Cs2AgAuS2 (P-6m2, no. 187), P-6m2 ordering, 50% unlike pairs by r²SCAN (remark: doubtful: it includes the strain energy of another functional's geometry) -> total energy with respect to the P-6m2 configuration with 0% unlike-atom pairs 2.299 meV per atom
Cs2Zn2SbP (P-6m2, no. 187), P-6m2 ordering, 50% unlike pairs by AM05 (remark: doubtful: it includes the strain energy of another functional's geometry) -> total energy with respect to the P-6m2 configuration with 0% unlike-atom pairs -31.67 meV per atom